CH2CCHCC(a) → CHCCHCC(a) + H(a) on the Al-terminated (100) face of NiAl was studied in rev-vdW-DF2, where its d_TS(C-H), breaking bond equals 1.70 Å, its ν‡ (magnitude of the imaginary frequency, fixed slab) equals 835 cm^-1, its Q_ads^TS (Bader, net) equals -3.53 e and its ZPE(TS) − ZPE(reactant state) equals -0.16 eV.